| formula | space group | experimental value | theory | energy of formation [eV/atom] |
|---|---|---|---|---|
| Gd4GaSbS9 | Aea2 | - | LAK | -1.75 |
| delta-AlHO2 | No. 31 | Al2O3(H2O) (phase not stated): formation enthalpy -471 kcal/mol (298 K) | HSE06 hybrid DFT | -2.36 |
| InPd2Ti | No. 225 | - | PET-MAD (a learned potential that was trained on r2SCAN), at its own relaxed structure and not DFT's | -0.61 |
| Ba2InSmTe5 | No. 36 | - | BLYP | -1.39 |